Calculations on a 2D slab of monoclinic CoTeBr (C2/m) (5 layers thick) with optPBE-vdW yield an ionization potential of 5.2 eV. With DFT (r2SCAN), we obtain for a neutral Sb-on-Ge antisite in hexagonal Hf2GeSb (P63/mmc) (32-atom supercell, elemental reference states) a formation energy of 0.6 eV. Calculations on a (100)-oriented surface of monoclinic LaCuO3 (P21/c) (12.8 Å thick film) with DFT (r2SCAN) yield an electron affinity of 3.1 eV. With rMS-RPBEl, we obtain for a Zr dopant on a Ti site in trigonal Ba3ScTi2O9 (P-3m1) (site fraction 1/4) (remark: doubtful: it includes the strain energy of another functional's geometry) a substitution energy of -0.8 eV. With r²SCAN+SOC, we obtain for a (11-20)-oriented surface of rhombohedral silver gallium telluride (AgGaTe2) (R3m) (6.7 Å thick film) an electron affinity of 4.6 eV. Calculations on a (11-20)-oriented surface of rhombohedral TaMo6 (R-3) (11.8 Å thick film) with DFT (PBEsol) yield a work function of 4.4 eV. Calculations on a (001)-oriented surface of tetragonal Cu4MnSe4 (I-42m) (11.1 Å thick film) with hybrid DFT (HSE06) yield a largest spin moment on one atom of 4.100 μB. With DFT (r2SCAN), we obtain for a (001)-oriented surface of cubic NbMo (Fd-3m) (12.8 Å thick film) a work function of 3.6 eV. With HISS, we obtain for a Sb dopant on an As site in monoclinic Sc3AsTe3 (P21/m) (site fraction 1/4) a density of states within about 0.4 eV of the Fermi level of 0.066 states/eV per atom. Calculations on a neutral missing Pt atom in cubic platinum disulfide (PtS2) (Fd-3m) (cell size N_atoms = 24) with GW (G0W0 from r²SCAN) (remark: doubtful: the cell, or its vacuum, may be too small for this result) yield a theoretical widest gap near the Fermi level of 0.845 eV and a theoretical gap between filled and empty levels of 0.845 eV. When undoped PtS2 (P-3m1) is measured, the band gap is 0.95 eV. With hybrid DFT (HSE06), we obtain for a Nb dopant on a Ge site in rhombohedral germanium telluride (site fraction 1/27) a theoretical widest gap near the Fermi level of 0.748 eV, a theoretical gap between filled and empty levels of 0.748 eV, a net spin moment of the cell of 3 μB and a largest spin moment on one atom of 2.132 μB. In the lab, undoped GeTe (R3m) shows an optical gap of 0.5 eV. With DFT (r2SCAN), we obtain for the neutral Li interstitial in rhombohedral Ga5Al2P7 (R3m) (cell size N_atoms = 42) (remark: doubtful) a net spin moment of the cell of 0.001 μB and a largest spin moment on one atom of 0.000 μB. With DFT (r2SCAN), we obtain for an Al dopant on a Mg site (next to 12 Mg) in hexagonal Mg14CuBi (P-6m2) (doped with 7.14% aluminum) a lattice constant a of 6.263 Å, a lattice constant c of 10.10 Å, a mean distance from the doped site to its 12 nearest neighbours of 3.096 Å and a change in volume per atom of -2.350 %. Calculations on a (110)-oriented surface of cubic Ca2AgIn (Fm-3m) (10.5 Å thick film) with hybrid DFT (HSE06) yield a density of states within about 0.2 eV of the Fermi level of 0.539 states/eV per atom. With vdW-DF, we obtain for a Zn dopant on an In site in rhombohedral InFeB2O6 (R-3) (site fraction 1/4) (remark: not the ground state; doubtful: it includes the strain energy of another functional's geometry) a substitution energy of 1.3 eV. With optB86b-vdW, we obtain for a Sn dopant on a Pt site in Cu3Au-type PtCu3 (site fraction 1/8) a density of states within about 0.4 eV of the Fermi level of 0.300 states/eV per atom. With SevenNet-l3i5 (machine-learned potential), we obtain for monoclinic AgGaSeSO8 (Cm) a volume of 14 Å³ per atom. Calculations on a neutral missing N atom (site 2 of 5) in orthorhombic ordered Ga0.125Al0.875N (Fmm2) (cell size N_atoms = 64) with DFT (PBEsol) (remark: doubtful: the cell isn't fully relaxed) yield a net spin moment of the cell of 1 μB and a largest spin moment on one atom of 0.078 μB. Calculations on a vanadium dopant on a Ti site (next to 6 Al and 8 Ti) in rhombohedral Ti3Al2 (R-3m) (site fraction 1/21) with SevenNet-l3i5 (machine-learned potential) yield a substitution energy of 0.5 eV. Calculations on a (100)-oriented surface of orthorhombic BeHg2Te3 (Cmc21) (13.1 Å thick film) with DFT (r2SCAN) yield an electron affinity of 3.8 eV. Calculations on a (110)-oriented surface of tetragonal SrLa2Ag (P4mm) (8.0 Å thick film) with DFT (r2SCAN) yield a theoretical band gap of 0.0 eV. With HISS+SOC, we obtain for monoclinic CaHgAs (C2/m) a theoretical band gap of 0.7 eV. With DFT (r2SCAN), we obtain for the (110) surface of PdNi2Zn3 (P4/mmm) (5.9 Å film) a work function of 4.6 eV. Calculations on an Ir dopant on a Co site in tetragonal Co2NiGa3 (P4/mmm) (site fraction 1/8) with hybrid DFT (HSE06) (remark: doubtful: it includes the strain energy of another functional's geometry) yield a substitution energy of -1.0 eV.